Calculated properties

GGA-PBEsol run on the Σ3 (112)[1-10] symmetric tilt grain boundary in fcc Rh (remark: not checked against measurements) finished: W_sep (work of separation) = 4.57 J m⁻²